{"compound": "CdIn2S4", "space_group": "Fd-3m", "method": "r2SCAN", "change of the mean refractive index with pressure [10⁻³ per GPa]": -5.80, "largest stress-optic coefficient [per TPa]": 26.71, "largest acousto-optic figure of merit for longitudinal sound [10⁻¹⁵ s³/kg]": 7.67, "largest Brillouin figure n⁷p²/ρv [10⁻⁹ m² s/kg]": 21.2}
{"compound": "cubic Rb2TiF6", "method": "r2SCAN+rVV10", "change of the mean refractive index with pressure [10⁻³ per GPa]": 17.72, "largest stress-optic coefficient [per TPa]": 0.51, "largest acousto-optic figure of merit for longitudinal sound [10⁻¹⁵ s³/kg]": 6.54, "largest Brillouin figure n⁷p²/ρv [10⁻⁹ m² s/kg]": 86.0}